Simulation summary

Zn4Sn3WP16O48 [P1]
functional: DFT (r2SCAN)
density: 3.49 g/cm³
decomposition energy ΔEd (compound minus competing phases): 96 meV atom⁻¹
cohesive energy per atom: 5.06 eV/atom